r2SCAN ΔSCF on r2SCAN+rVV10 geometries run on uncovered (111) face of copper, C atom (bonded to 2 H, and to 3 Cu of the surface) of intact adsorbed CH2, θ = 1.14 nm⁻² finished: BE(C 1s) relative to the Fermi edge with single-line experimental calibration = 282.57 eV